DFT results

ordered In1.75Ga0.25O3 in #15, electrons in the conduction band; r2SCAN with spin–orbit coupling; Seebeck coefficient at 300 K and a carrier concentration of 1e+18 cm⁻³ -293 uV/K; Seebeck coefficient at 300 K and a carrier concentration of 1e+19 cm⁻³ -120 uV/K; Seebeck coefficient at 300 K and a carrier concentration of 1e+20 cm⁻³ -31 uV/K
Ba2TiOF6 in #9, holes; r2SCAN with spin–orbit coupling; Seebeck coefficient at 600 K and a carrier concentration of 1e+18 cm⁻³ 736 uV/K; Seebeck coefficient at 600 K and a carrier concentration of 1e+19 cm⁻³ 538 uV/K; Seebeck coefficient at 600 K and a carrier concentration of 1e+20 cm⁻³ 339 uV/K; Seebeck coefficient at 600 K and a carrier concentration of 1e+21 cm⁻³ 137 uV/K
CaLaSn2 in #38; PBEsol with spin–orbit coupling; a-axis plasma energy 3.4 eV; ω_p (E ∥ b) 1.5 eV; c-axis plasma frequency 2.1 eV
Tm2Cu2In in #127; r2SCAN meta-GGA; resistivity temperature coefficient α at 300 K 0.35 % per K; ρ(77 K) 7.8 uOhm cm; lowest 8 nm nanowire resistivity among the three axes at 300 K 29 uOhm cm; current-weighted MFP at 300 K 3.8 nm; τ_Drude (300 K) 7.4 fs; Wiedemann–Franz electronic thermal conductivity at 300 K 19 W/(m K)
Sr2CaTe3 in #164, at 300 K; r2SCAN+rVV10; phononic part of the thermal conductivity 6.5 W/(m K); phonon thermal conductivity of the isotopically pure crystal 6.7 W/(m K); polycrystalline lattice thermal conductivity (100 nm grain size) 4.5 W/(m K); thermal diffusivity α (lattice only) 5.6 mm²/s; isochoric heat capacity per unit volume 1.15 MJ/(m³ K); heat-capacity-weighted anharmonic phonon linewidth as a percentage of frequency 1.1
Ag2HgSiS4 in I-42m, electrons; r2SCAN with spin–orbit coupling (remark: The undoped crystal's own electrons and holes change the coefficient by 10 μV/K or more up to 10¹⁸ per cm³ at 900 K, and the second set's often at heavier doping and lower temperature too. Those values hang on the gap, and on giving electrons and holes the same relaxation time. r2SCAN usually makes a gap too narrow. HSE06 gives these bands a gap of 1.53 eV); maximum power factor divided by relaxation time at 300 K with a Seebeck coefficient magnitude of at least 100 μV/K 1.8 ×10¹⁰ W/(m K² s); maximum power factor divided by relaxation time at 600 K with a Seebeck coefficient magnitude of at least 100 μV/K 5.0 ×10¹⁰ W/(m K² s); maximum power factor divided by relaxation time at 900 K with a Seebeck coefficient magnitude of at least 100 μV/K 18 ×10¹⁰ W/(m K² s)
Zn8Se7S in #216; HSE06 hybrid DFT; electronic dielectric constant 5.94; index of refraction (n) 2.44; linear birefringence 0.000; R (below E_g) 0.175; optical polarizability 53.1 Å³ per formula unit
Ga2SiTe in #122; r2SCAN+rVV10; centroid of the Ga-projected phonon DOS 155 cm^-1; centroid of the Si-projected phonon DOS 322 cm^-1; centroid of the Te-projected phonon DOS 114 cm^-1
Mn2GaCr3Se8 in R-3m, at 600 K; r2SCAN meta-GGA; κ_ph ∥ a 3.5 W/(m K); κ_lat (b axis) 3.5 W/(m K); c-axis phonon thermal conductivity k_ph 3.1 W/(m K)
MgCrSe2 in #123, at 300 K; r2SCAN meta-GGA; median mean free path (MFP) of heat-conducting phonons 26 nm; v_median of heat-carrying phonons 2.5 km/s; median phonon lifetime (heat-carrying modes) 10 ps
AgF3 in #62, at 300 K; r2SCAN meta-GGA; phonon frequency below which 50% of the heat is carried for a grain size of 100 nm 88 cm^-1; phonon frequency below which 90% of the heat is carried for a grain size of 100 nm 449 cm^-1
BiAlO3 in R-3, at 600 K; r2SCAN+rVV10; phonon frequency at which cumulative κ_lat reaches 50% of the total 45 cm^-1; phonon frequency at which cumulative κ_lat reaches 90% of the total 302 cm^-1